Simulation summary

Crystal & Symmetry & System & Functional & Remark & ΔE$_f$ [eV/atom] & observed \\
\hline
TiTaV2O6 & R3 & - & r2SCAN & - & -2.81 & - \\
TiRh$_2$Al$_5$ & P2/m & - & HSE06 & - & -0.62 & - \\
Zr$_2$MnRh & Cmmm & - & MACE-MPA-0 (machine-learned potential) & - & -0.47 & - \\
La12NiAuIn4 & P-62m & - & optPBE-vdW & - & -0.40 & - \\
Mn$_2$VS$_4$ & C2/m & - & TM & doubtful: it includes the strain energy of another functional's geometry & -0.81 & - \\
Ir6SnGe & P42/mcm & - & PBEsol & - & 0.02 & - \\
Zr$_2$WHf$_2$C$_5$ & R$\bar{3}$m & - & PET-OMAD-S (machine-learned potential) & - & -0.79 & - \\
In$_3$Ga$_5$P$_5$As$_3$ & Pmm2 & - & MACE-MPA-0 (machine-learned potential) & - & -0.32 & - \\
CdZn$_3$SSe$_3$ & Cm & - & LDA & doubtful: it includes the strain energy of another functional's geometry & -0.60 & - \\
Sc$_4$SnAsTe$_2$ & P2/m & - & PET-OMat-S (machine-learned potential) & - & -1.08 & - \\
Ge$_2$ZrF$_8$ & C2/m & - & optB88-vdW & doubtful: it includes the strain energy of another functional's geometry & -3.02 & - \\
Nb$_3$C$_2$ & Cmcm & - & PBEsol & - & -0.52 & - \\
BaTiP$_2$ & R$\bar{3}$m & - & r2SCAN & - & -1.10 & - \\
NaBaSrO$_6$At & F$\bar{4}$3m & - & HSE06 & - & -1.71 & - \\
TaTiW2 & Pm-3m & - & TPSS & doubtful: it includes the strain energy of another functional's geometry & 0.02 & - \\
ZnSeO4 & I41/a & - & LAK & doubtful: it includes the strain energy of another functional's geometry & -1.09 & ZnSeO4 (phase not stated): formation enthalpy -664.73 kJ/mol, or -1.1482 eV/atom (298.15 K, solution calorimetry) \\
PtCu$_8$ & I4/mmm & - & r2SCAN & - & -0.07 & - \\
BeO2 & Pa-3 & - & r2SCAN & - & -1.56 & - \\
SrAg$_4$Sn & F$\bar{4}$3m & - & PET-OMat-S (machine-learned potential) & - & -0.25 & - \\
AgSb$_2$Se$_4$ & R$\bar{3}$m & - & SCAN+rVV10 & - & -0.20 & - \\
Sr2ZrTiO6 & C2/m & - & r2SCAN & - & -3.51 & - \\
Ca$_4$Ti$_3$O$_{10}$ & I4/mmm & - & r2SCAN & - & -3.41 & Ca4Ti3O10 (orthorhombic, Pbca): formation enthalpy -3.4579 eV/atom (298 K) \\
RuCo$_7$ & Pmmm & - & GAM & doubtful: it includes the strain energy of another functional's geometry & 0.08 & - \\
Mo2As2P & Imm2 & Imm2 order with 30% unlike pairs & HSE06 & doubtful: it includes the strain energy of another functional's geometry & -0.35 & - \\
GeGaSbSe & P3m1 & - & LDA & - & -0.19 & - \\
Ba$_3$ZnS$_4$ & R$\bar{3}$c & - & MACE-MPA-0 (machine-learned potential) & - & -1.74 & - \\
Sn3In2Se3Te3 & C2/m & - & PBEsol & - & -0.31 & - \\
In$_4$C$_2$SSe & I$\bar{4}$ & - & HSE06 & - & 0.11 & - \\
Co3Pd2Fe3 & P3m1 & - & PBEsol & - & 0.13 & - \\
BeCu$_3$S$_4$ & P$\bar{4}$3m & - & AM05 & - & -0.33 & - \\
NiAu$_2$InBi & P3m1 & - & HSE06 & - & 0.07 & - \\
CrNbF6 & P4/mmm & spins ferromagnetic & mBEEF & - & -2.97 & - \\